{"formula": "Ru₂V₃", "sg": "P4/mmm", "case": "-1% (110) biaxial strain", "xc": "PBEsol", "density of states within about 0.2 eV of the Fermi energy [states/eV per atom]": 1.083, "mean in-plane stress σ∥ (positive = tensile) [GPa]": -4.400}